amorphous In-Ga-Zn oxide (In:Ga:Zn = 4:2:3), O atom (neighbours Zn at 1.89 Å (which has 4 O), In at 2.20 Å (3 O), In at 2.21 Å (6 O), In at 2.25 Å (6 O); 3.64 Å from the defect) at an O vacancy holding one H (charge 0; as H on metal; the missing O was bonded to 2 In and 1 Zn; nearest metals Zn at 1.9 Å, In at 1.9 Å, In at 2.9 Å, In at 2.9 Å and Ga at 3.2 Å) by HSE06 on r2SCAN geometries (remark: not checked against measurements; a learned potential made the glass; this form is never the stable one in HSE06) => contact hyperfine parameter for O-17 -50.2 MHz, smallest-magnitude principal value of the ¹⁷O hyperfine tensor -35.1 MHz, intermediate-magnitude principal value of the ¹⁷O hyperfine tensor -35.2 MHz, largest-magnitude ¹⁷O A-tensor principal component -80.5 MHz
Rh in #225, adsorbed H* on the (111) facet, unreconstructed, with the B step (close-packed, with a triangular microfacet), on the vicinal (332) surface with terraces 12.3 Å wide, one H per 8.0 Å of step, with H at the step, bonded to 1 Rh of the terrace, 2 Rh of the step's foot and 1 Rh of the step's edge by DFT-PBEsol => Δz above the unrelaxed step-edge atoms -1.03 Å, in-plane offset Δx from the unrelaxed step edge in the step-down direction 1.63 Å, shortest hydrogen-rhodium distance 1.88 Å
the second transition state in the aqueous oxidation of the Si-Si bond of Si(SiH3)2F-SiH3 (a cluster model of silicon) by H2O2 with F⁻, 3 further explicit waters, etchant at 1 mol/L, its parts already together, multistep oxidation; at this point: Si-O forms, Si-Si breaks, O-O breaks and 2 H transfers by ωB97M-V/SMD//B3LYP-D4 => Wiberg bond order (WBO) of the silicon–silicon bond to the leaving group 0.68, IAO partial charge of the central Si 0.77 e, IAO atomic charge on the departing Si atom 0.29 e
β-Si3N4(0001) slab terminated by 6.0 NH2 and 6.0 NH per square nanometer of surface, surface N atom (bonded to 2 H and Si, and to Cr of the adsorbate; donating an H bond to N; level with the adsorbate-free surface's top heavy atom) beside the adsorbed product of the step Cr(CO)6 → Cr(CO)5* + CO, areal coverage of 0.67 per square nanometer by PBEsol ΔSCF on r2SCAN+rVV10 geometries (remark: its lab check passed, but had no case like this; the product may have lower forms) => N 1s binding energy (referenced to the vacuum level of the adsorbate-free surface, calibrated to one measured line) 402.40 eV, E_B(N 1s) − E_B(substrate N 1s) 1.85 eV
amorphous InGaO_x (In/Ga = 1/2), In atom (neighbours O at 2.07, 2.12, 2.14, 2.19 and 2.26 Å; nearest metal Ga at 2.95 Å; 2.86 Å from the defect) at interstitial H (charge +1; as a hydroxyl; nearest metals Ga at 2.5 Å, In at 2.9 Å, In at 2.9 Å, Ga at 3.0 Å and Ga at 3.2 Å) by DFT-r2SCAN (remark: not checked against measurements; a learned potential made the glass; the structure isn't a minimum in HSE06; without the cell's charged background, about 0.2 eV higher per unit of positive charge; with the core hole its sign may differ) => In 1s binding energy shift in the initial-state approximation, relative to the In mean in the pristine film 0.20 eV, In 1s BE shift (initial state only, same atom, defective minus pristine) 0.38 eV
precursor complex for the gas-phase MoOCl4 + SiHCl → MoO(SiHCl2)Cl3 insertion, singlet state by PBE0-D3(BJ)//ωB97X-D3(BJ) (remark: not checked against measurements) => 298 K enthalpy referenced to the isolated reactants -97.2 kJ mol⁻¹
a-SiO2 (4.1 OH/nm²), Nb atom (in Cl3Nb; bonded to 3 Cl, and to 2 O of the surface) of the adsorbed product of the step O-H* + O-NbCl4* → (O)2NbCl3* + HCl (earlier: NbCl5 binds at O-H and loses Cl as HCl), areal coverage of 0.69 per square nanometer by r2SCAN ΔSCF on r2SCAN+rVV10 geometries (remark: not checked against measurements; one small patch, and a learned potential made the glass; the surface is metastable, as it has a lower form; the product may have lower forms; less sure, as electrons probably drifted into a level that the hole pulls down; less sure for a transition metal in a compound) => Nb 3d5/2 binding energy shift relative to Nb bonded to 5 Cl in gas-phase NbCl5 -0.58 eV, final-state component ΔE_final of the Nb 3d5/2 shift from Nb bonded to 5 Cl in NbCl5 gas -0.48 eV
diamond (C), Ni substitutional, charge -1, spin 3/2, about Td symmetry, nucleus: Ni with 4 C at 1.77 Å, part of the defect and with the most spin by DFT-HSE06 (remark: transition-metal guests' couplings missed their lab check; much of the isotropic part may be the PAW potential's error; the orbital term is left out, and may be large) => isotropic ⁶¹Ni hyperfine interaction 33.3 MHz
ligand-exchange pathway from TaH(CH3)2Cl2 + AlH3 to TaH2(CH3)Cl2 + AlH2(CH3) in the gas phase by transition-state theory with Eckart tunneling on PW6B95-D3(BJ)//ωB97X-D3(BJ) (remark: not checked against measurements; overstated, as the saddle lies below the reactants) => log10 k_HPL at 100 °C (k in cm³/molecule/s) -9.6, log10 k_HPL at 200 °C (k in cm³/molecule/s) -10.1, log10 k_HPL at 300 °C (k in cm³/molecule/s) -10.7, log10 k_HPL at 400 °C (k in cm³/molecule/s) -11.1
Ru interstitial in a-La2Hf2O7, E_F = E_CBM − E_g/2 by DFT-r2SCAN (remark: not checked against measurements; a learned potential made the glass) => minimum-energy charge state q 1 e
bare amorphous InGaZnO4, band of the Ga-O stretch of O bonded to Al and Ga (mixed with the Al-O stretch of O bonded to Al and Ga; one mode per cell) at the reacting site after the step AlMe2* → AlMe* + Me* (earlier: AlMe3 monomer dissociates at its bond to Me), supercell cross-section 1.2 nm² by DFT-PBEsol (remark: one small patch, and a learned potential made the glass; the product may have lower forms) => average bond length for the stretching mode 1.789 Å
amorphous HfSiO4, reaction Si-O + H2S → Si-SH + H-O of one molecule with one Si-O bond, at one 1.62 Å bond picked as typical, with the attacked Si bonded to 4 O, and the leaving O to 2 Si at an angle of 138° to the bond by rev-vdW-DF2 on r2SCAN+rVV10 geometries (remark: barely checked against measurements; a learned potential made the glass; probably about 0.2 eV too low, to judge by coupled cluster on molecules; the search is unsure in glasses with a metal) => saddle-point energy (isolated molecule + pristine glass taken as zero) 2.45 eV, ΔE‡ relative to the molecule's lowest minimum beside the bond 2.33 eV
Ta in #229, Fe diffusion via vacancies, substituting for Ta, as a complex with a vacant Ta site by optB86b-vdW on r2SCAN geometries (remark: the same calculation in r2SCAN missed its lab check on differences between solutes) => activation energy for diffusion including vacancy formation, thermal equilibrium vacancies 4.38 eV, Q at fixed vacancy concentration 1.19 eV
bare Mo(110), band of the in-plane vibration of H bonded to three Mo (mixed with the up-and-down vibration of H bonded to three Mo; the 3rd highest in wavenumber of 3 such; 2 modes per cell) at the reacting site after the step SiH3* → SiH2* + H* (earlier: SiH4 dissociates at its bond to H), 1.1 nm² cell by r2SCAN+rVV10 (remark: such values missed their lab check in r2SCAN+rVV10; the product may have lower forms) => harmonic wavenumber of the lowest mode in the band 784 cm-1, ν̃_harm of the band's highest-wavenumber component 807 cm-1
amorphous mixed oxide of indium, gallium and zinc in the atomic proportions 1:3:6, Zn atom (neighbours O at 1.92, 1.92 and 2.07 Å; H at 1.68 Å; nearest metal Zn at 2.67 Å; 1.68 Å from the defect) at interstitial H (charge -1; as H on metal; nearest metals Zn at 1.7 Å, Zn at 1.7 Å, Zn at 3.1 Å, Zn at 3.1 Å and Zn at 3.3 Å) by LAK on r2SCAN geometries (remark: such values missed their lab check; a learned potential made the glass; usually not the lowest form at this charge; the sign means little, as η is near 1) => electric quadrupole interaction constant C_Q(⁶⁷Zn) -19.3 MHz, asymmetry η_Q of the quadrupole coupling tensor 0.96
clean Cu2O(111) surface, Ru atom (bonded to 10 C) of intact adsorbed Ru(EtCp)2, areal coverage of 0.81 per square nanometer by r2SCAN+rVV10 (remark: another termination may be more stable; the surface is metastable, as it has a lower form) => shortest Ru-C bond distance 2.16 Å, largest bond length d(Ru–C) 2.20 Å, height z (z = 0 at the top heavy atom of the adsorbate-free surface) 3.6 Å
bare TiC(100), ordered monolayer of the phosphonic acid C6H7O3P (R-PO(OH)2 → RPO3H* + ½ H2, R = phenyl), 3.06 molecules per nm², 2 per cell by optB88-vdW on rev-vdW-DF2 geometries (remark: not checked against measurements) => energy of reaction per attached molecule starting from the unfunctionalised substrate and the gas (negative if downhill) -2.29 eV
Dy2O3 in Ia-3, Ce on Dy's site, on the 8a site with 6 O neighbours at a mean 2.28 Å, in the growth that favours it most, with chemical potentials relative to the elements of 0 eV for Ce and -0.3 eV for Dy by r2SCAN with HSE06 band edges (remark: the guest's 4f shell is frozen; not checked against measurements) => formation energy (charge +1, Fermi level at VBM) -3.32 eV, formation energy (charge 0, Fermi level at VBM) 0.10 eV, formation energy (charge -1, Fermi level at VBM) 5.44 eV, defect formation energy E^f for a mid-gap Fermi level -0.60 eV
unsupported (001) nanosheet comprising 6 cationic layers of m-Hf0.5Zr0.5O2 (P21/c), Hf and Zr in alternate planes, 2×1 cell, bare, doped with 1 Si for Hf per 53 Å² cell, dopants in the second cation layer at the face with the lower vacuum level before doping by one-shot HSE06 on r2SCAN+rVV10 orbitals and geometries (remark: the same calculation in r2SCAN+rVV10 missed its lab check) => segregation energy E_seg with respect to the middle of the film (negative values favor segregation) -0.060 eV per Si
ordered Hf0.5Zr0.5O2 in #7, complex formed by Al on the Hf site and N on the O site, polar orthorhombic phase, alternating Hf/Zr (001) layers, charge state -1, S = 1/2, O site coordinated by 2 Hf and 1 Zr (average distance 2.11 Å), approximately C1 symmetry by DFT-HSE06 (remark: this charge is never the stable one) => summed spin population Σρ(Al) 0.00 electrons, summed spin population Σρ(Hf) 0.00 electrons, summed spin population Σρ(N) 0.87 electrons, summed spin population Σρ(O) 0.15 electrons, summed spin population Σρ(Zr) -0.01 electrons
amorphous InZnO_x (In/Zn = 1/5), Zn atom (bonded to 4 O and 1 H; to 4 O without the defect; 1.79 Å from the defect) at an O vacancy with one H 2.3 Å away (charge -1; as H on metal; the missing O was bonded to 1 In and 4 Zn; the metals nearest to the vacant site are Zn at 1.5 Å, Zn at 1.7 Å, Zn at 2.0 Å, Zn at 2.4 Å and In at 2.4 Å) by DFT-r2SCAN (remark: such values missed their lab check; a learned potential made the glass; it may ionize in a larger cell; metals trap two of the electrons, and in HSE06 such forms are almost never as stable as charge +1) => electric quadrupole interaction constant C_Q(⁶⁷Zn) 16.5 MHz, asymmetry η_Q of the quadrupole coupling tensor 0.82
zinc blende ZnS, interstitial H atom, total spin moment of 0 μB in the +1 charge state and 1 μB in the 0 charge state by DFT-r2SCAN (remark: a lower electronic state was found; one charge is never the lowest (negative U); one vibration describes it poorly; from an extrapolated curve; such barriers missed their lab check, and real ones can be far lower) => classical e⁻ capture barrier (CCD curve crossing, q_initial = +1) 0.26 eV, non-radiative electron-capture barrier by Marcus theory, starting from charge state +1 0.30 eV, non-radiative hole-capture barrier by Marcus theory, starting from charge state 0 0.00 eV
low-k organosilicate glass (SiCOH) with a 1:1 CH3:Si ratio (Si22C22O33H66 supercell), reaction Si-O + H2S → Si-SH + H-O of one molecule with one Si-O bond, transition state of attack on Si bonded to 3 O and 1 C at one representative 1.61 Å bond, displacing O bonded to 2 Si at 149° to that bond by r2SCAN+rVV10 (remark: the glass is a bond-switching model; a higher saddle may lie on the way) => d(Si–O) between the attacked and leaving atoms 2.06 Å, Si···S separation of the attacked centre and the guest molecule's S 2.26 Å, distance of the transferred hydrogen atom from the molecule's sulfur atom 2.34 Å, leaving O–transferred H separation 0.97 Å
gas-phase insertion MoH2(EtCp)2 + SiH2 → MoH(EtCp)2(SiH3) by r2SCAN-D4//ωB97X-D3(BJ) (remark: the same calculation in ωB97M-V missed its lab check on activation energies) => H(TS) − ΣH(isolated starting reactants) at 298 K for step 2 of 2 on the singlet path -115.8 kJ mol⁻¹
GaF3 in amorphous form, ligand transfer F* + Si(CH3)4 → CH3* + SiF(CH3)3, which hands CH3 to a top Ga atom (originally bonded to 5 F), 1.39 nm^2 surface supercell by ωB97M-V//r2SCAN+rVV10 (remark: not checked against measurements; one site of one small amorphous model) => ΔE_ads before reaction (negative if bound) -0.54 eV, reaction energy from the separated reactants to the adsorbed products, before desorption -1.02 eV, reaction energy from the separated reactants to the separated products, in the surface's lowest form found -1.32 eV
perovskite SrZrO3 with 1 Y for Zr and 1 Nb for Zr in 8 formula units, lowest arrangement found, stress-free, space group P-1 by DD-PBE0 on r2SCAN+rVV10 geometries (remark: not checked against measurements) => computed band gap E_g 4.80 eV
a-Al2O3 (7.2 OH/nm²), C atom (bonded to 3 H and C; one of 2 alike) of intact adsorbed iPrOH, areal coverage of 0.90 per square nanometer by r2SCAN ΔSCF on r2SCAN+rVV10 geometries (remark: not checked against measurements; one small patch, and a learned potential made the glass; the surface is metastable, as it has a lower form) => C 1s core-level shift (CLS) relative to C bonded to 3 H and C in gas-phase iPrOH, averaged over 2 such atoms 0.05 eV, initial-state part of the C 1s shift (relative to C bonded to 3 H and C in gaseous iPrOH, a mean over 2 such atoms) 0.94 eV, final-state (screening) part of the C 1s shift (relative to C bonded to 3 H and C in gaseous iPrOH, a mean over 2 such atoms) -0.89 eV
diamond cubic Si in #227, complex formed by an In substitutional and an interstitial Cr atom, charge +1, spin 2, about Cs symmetry, nucleus: Si with 4 Si at 2.32 to 2.36 Å, 4.84 Å from the atom with the most spin, mean of 2 alike by PBEsol on HSE06 geometries (remark: the isotropic part lacks core polarization) => ²⁹Si a_iso -6.24 MHz, ²⁹Si anisotropic hyperfine parameter b (with A∥ = a + 2b) -0.57 MHz
titanium aluminum carbide Ti2AlC in #194, Fe diffusion via vacancies, substituting for Al, as a complex with a vacant Al site by RPBE on r2SCAN geometries (remark: not checked against measurements; activation energies built on it missed their lab check) => barrier to migration parallel to the (001) plane 0.80 eV, highest saddle-point energy for solute jumps, relative to the most stable solute–vacancy pair 0.40 eV
N on O's site with added H near the interface of amorphous HfO2 on amorphous In3GaZn2O8, 2.6 Å into the amorphous In3GaZn2O8 from interface 1 by DFT-r2SCAN (remark: one site in one model; not checked against measurements) => H binding energy at fixed charge state q = 0 (free-atom reference, positive = bound) 4.45 eV, binding energy of H relative to a free H atom (positive if bound), Fermi level at the CBM of amorphous In3GaZn2O8 3.82 eV
InAs (111)B (clean, 2x2 reconstruction), reaction SiH4(g) → SiH3* + H* (dissociative adsorption) at two atoms of one trimer (bare As and bare As), periodic surface cell, 1.92 nm² by transition-state theory on ωB97M-V//r2SCAN+rVV10 (remark: r2SCAN+rVV10 missed its lab check on barriers) => log10 of the number of barrier crossings per second per free site from the gas at 1 Torr, 400 °C -11.7, log10 of the number of barrier crossings per second per free site from the gas at 1 Torr, 550 °C -8.9, log10 of the number of barrier crossings per second per free site from the gas at 1 Torr, 700 °C -7.0, log10 k_ads→TS (k in s⁻¹) at 400 °C -5.4, log10 k_ads→TS (k in s⁻¹) at 550 °C -2.3, log10 k_ads→TS (k in s⁻¹) at 700 °C -0.1
Ti in place of Al at the NiAl(110)/AlN(000-1) (wurtzite, N-terminated) coincidence interface, area per solute 0.93 nm², supercell with 8:11 surface cells, rotation angle 12.4°, in-plane strains in AlN of 3.7% and -2.7% by DFT-PBEsol (remark: the same calculation in r2SCAN missed its lab check; an idealized interface, with no sites tried inside the AlN; the conductor would break within itself first) => Rice-Wang change in work of separation per solute atom, solute on the NiAl fracture surface (negative if embrittling) 0.45 eV